DFT results

According to RPBE//rev-vdW-DF2, an adlayer of vtms on Al/Cu-terminated η2-CuAl(001) (axes b < c < a) (1.48 nm² cell, vtms: vinyltrimethylsilane, SiC5H12) (remark: not checked against measurements) has an average adsorption energy per adsorbate at a coverage of 0.7 nm⁻² (negative if bound) of -0.63 eV, an average adsorption energy per adsorbate at a coverage of 1.4 nm⁻² (negative if bound) of -0.51 eV, an average adsorption energy per adsorbate at a coverage of 2.0 nm⁻² (negative if bound) of -0.40 eV and an average adsorption energy per adsorbate at a coverage of 2.7 nm⁻² (negative if bound) of -0.05 eV.
According to RPBE//rev-vdW-DF2, NO/Rh(100) (1.16 nm² cell) has an average adsorption energy per adsorbate at a coverage of 0.9 nm⁻² (negative if bound) of -2.16 eV, an average adsorption energy per adsorbate at a coverage of 3.4 nm⁻² (negative if bound) of -2.15 eV, an average adsorption energy per adsorbate at a coverage of 5.2 nm⁻² (negative if bound) of -2.10 eV, an average adsorption energy per adsorbate at a coverage of 6.9 nm⁻² (negative if bound) of -2.08 eV, an average adsorption energy per adsorbate at a coverage of 8.6 nm⁻² (negative if bound) of -2.01 eV and an average adsorption energy per adsorbate at a coverage of 10.3 nm⁻² (negative if bound) of -1.90 eV.
At the rev-vdW-DF2 level, AlF/Ni2Al3(10-11) adlayer system with Al termination (1.21 nm² cell) (remark: not checked against measurements) shows an average adsorption energy per adsorbate at a coverage of 0.8 nm⁻² (negative if bound) of -2.02 eV, an average adsorption energy per adsorbate at a coverage of 8.3 nm⁻² (negative if bound) of -2.00 eV, an average adsorption energy per adsorbate at a coverage of 10.8 nm⁻² (negative if bound) of -1.94 eV, an average adsorption energy per adsorbate at a coverage of 11.6 nm⁻² (negative if bound) of -1.90 eV and an average adsorption energy per adsorbate at a coverage of 12.4 nm⁻² (negative if bound) of -1.83 eV.
At the RPBE//rev-vdW-DF2 level, a cod adlayer on Ir(100) (1.86 nm² cell, cod: 1,5-cyclooctadiene) (remark: not checked against measurements; a forced packing, past saturation) shows an average adsorption energy per adsorbate at a coverage of 3.8 nm⁻² (negative if bound) of 0.72 eV and an average adsorption energy per adsorbate at a coverage of 4.3 nm⁻² (negative if bound) of 1.66 eV.
According to RPBE//rev-vdW-DF2, an adsorbed CH3 layer on ZrAl3(110) (D0₂₃ structure, Al-terminated) (1.47 nm² cell) (remark: not checked against measurements; the surface itself rearranges; at best metastable in rev-vdW-DF2) has an average adsorption energy per adsorbate at a coverage of 10.9 nm⁻² (negative if bound) of -1.19 eV.